Simulation summary

Compound & System & Method & Remark & Result \\
\hline
short-circuited TiN(111)/Pca2_1-Hf$_{0.5}$Zr$_{0.5}$O$_2$(001)/TiN(111) heterostructure with each electrode terminated by its Ti plane & 8 cation planes thick, ordered alloy, at -1% biaxial strain, rock-salt TiN strained to fit the film, abrupt single-domain model, polarization counted from cubic fluorite & PBEsol with a finer k-mesh on r2SCAN+rVV10 geometries & the same calculation in r2SCAN+rVV10 missed its lab check; includes any change in the interface's bonding & ΔΦ$_B$ for electrons (P away from electrode − P toward electrode) 0.07 eV \\
short-circuited Pt(001)/BaTiO$_3$(001)/Pt(001) capacitor with a tetragonal P4mm film & 17 cation planes thick, ending in TiO2, at -2% biaxial strain, fcc Pt strained to fit the film, abrupt single-domain model & RPBE on r2SCAN+rVV10 geometries & the same calculation in r2SCAN+rVV10 missed its lab check; sensitive to the k-mesh; carriers spilled into the film in r2SCAN+rVV10, so barriers and fields reflect a pinned band edge, not the interface; includes any change in the interface's bonding & ΔΦ$_B$ for electrons (P away from electrode − P toward electrode) 0.69 eV \\
ferroelectric Pca2_1 HfO$_2$(001) film sandwiched between Mo(110) electrodes under short-circuit conditions & 6 cation planes thick, bcc Mo strained to fit the film, abrupt single-domain model, polarization counted from cubic fluorite & r2SCAN+rVV10 & this method missed its lab check; the film is so thin that its interfaces distort its middle; includes any change in the interface's bonding & ΔΦ$_B$ for electrons (P away from electrode − P toward electrode) -0.19 eV; change in electron barrier height on polarisation reversal (away from the electrode minus towards it, rescaled to a thick film) -0.18 eV; effective screening length -0.015 Å \\
ferroelectric Pca2_1 Hf$_{0.5}$Zr$_{0.5}$O$_2$(111) film sandwiched between Ru(0001) electrodes under short-circuit conditions & 6 cation planes thick, ordered alloy, hcp Ru strained to fit the film, abrupt single-domain model, polarization counted from cubic fluorite, with W in place of all the outermost cations and 1 O added for each outermost cation at its top interface, at the bottom electrode & LDA on r2SCAN+rVV10 geometries & the same calculation in r2SCAN+rVV10 missed its lab check; includes any change in the interface's bonding & ΔΦ$_B$ for electrons (P away from electrode − P toward electrode) -0.19 eV \\
ferroelectric Pca2_1 Hf$_{0.5}$Zr$_{0.5}$O$_2$(001) film sandwiched between Mo(110) electrodes under short-circuit conditions & 8 cation planes thick, ordered alloy, bcc Mo strained to fit the film, abrupt single-domain model, polarization counted from cubic fluorite, with Nb in place of all the outermost cations and 1/2 O added for each outermost cation at its top interface, at the bottom electrode & r2SCAN+rVV10 & this method missed its lab check; includes any change in the interface's bonding & ΔΦ$_B$ for electrons (P away from electrode − P toward electrode) 0.22 eV; change in electron barrier height on polarisation reversal (away from the electrode minus towards it, rescaled to a thick film) 0.24 eV; effective screening length 0.019 Å \\
tetragonal (P4mm) BaTiO$_3$(001) sandwiched between SrO-terminated SrRuO$_3$(001) electrodes under short-circuit conditions & 17 cation planes thick, ending in TiO2, cubic perovskite SrRuO3 strained to fit the film, abrupt single-domain model, with Hf in place of all the outermost cations at its top interface, at the top electrode & RPBE on r2SCAN+rVV10 geometries & the same calculation in r2SCAN+rVV10 missed its lab check; a band edge may be pinned at the Fermi level; includes any change in the interface's bonding & ΔΦ$_B$ for electrons (P away from electrode − P toward electrode) 0.60 eV \\
ferroelectric t-PbZr$_{0.5}$Ti$_{0.5}$O$_3$(001) (space group P4mm) between O-terminated RuO$_2$(101) electrodes in short circuit & 11 cation planes thick, ending in PbO, ordered alloy, rutile RuO2 strained to fit the film, single domain & PBEsol with a finer k-mesh on r2SCAN+rVV10 geometries & the same calculation in r2SCAN+rVV10 missed its lab check; the electrode is strained by up to 5.5%; an interface reacted; includes any change in the interface's bonding & ΔΦ$_B$ for electrons (P away from electrode − P toward electrode) 0.74 eV \\
a shorted capacitor of polar (Pca21) Hf0.5Zr0.5O2 (001) between W(110) electrodes & 8 cation planes thick, ordered alloy, bcc W strained to fit the film, abrupt single-domain model, polarization counted from cubic fluorite, with Ta in place of all the outermost cations and 1/2 O added for each outermost cation at its top interface, at the top electrode & TASK on r2SCAN+rVV10 geometries & the same calculation in r2SCAN+rVV10 missed its lab check; includes any change in the interface's bonding & ΔΦ$_B$ for electrons (P away from electrode − P toward electrode) 0.82 eV \\
a shorted capacitor of wurtzite Al0.67Sc0.33N (0001) between Al(111) electrodes & 8 cation planes thick, ordered alloy with zigzag chains of the rarer cation, fcc Al strained to fit the film, abrupt single-domain model, with 1/3 F added for each outermost cation at its top interface, at the bottom electrode & PBEsol on r2SCAN+rVV10 geometries & the same calculation in r2SCAN+rVV10 missed its lab check; an electrode reconstructed; includes any change in the interface's bonding & ΔΦ$_B$ for electrons (P away from electrode − P toward electrode) -0.19 eV \\
short-circuited capacitor of tetragonal P4mm KNbO$_3$(001) with Ru-terminated RuAl(001) electrodes & 17 cation planes thick, ending in NbO2, CsCl-type RuAl strained to fit the film, abrupt single-domain model & PBEsol with a finer k-mesh on r2SCAN+rVV10 geometries & the same calculation in r2SCAN+rVV10 missed its lab check; the electrode is strained by up to 5.8%; sensitive to the k-mesh; carriers spilled into the film in r2SCAN+rVV10, so barriers and fields reflect a pinned band edge, not the interface; includes any change in the interface's bonding & ΔΦ$_B$ for electrons (P away from electrode − P toward electrode) 0.56 eV \\
short-circuited VN(111)/Pca2_1-ZrO$_2$(001)/VN(111) heterostructure with each electrode terminated by its V plane & 8 cation planes thick, rock-salt VN strained to fit the film, abrupt single-domain model, polarization counted from cubic fluorite & r2SCAN+rVV10 & this method missed its lab check; the electrode is strained by up to 5.0%; includes any change in the interface's bonding & ΔΦ$_B$ for electrons (P away from electrode − P toward electrode) -0.20 eV; change in electron barrier height on polarisation reversal (away from the electrode minus towards it, rescaled to a thick film) -0.18 eV; effective screening length -0.015 Å \\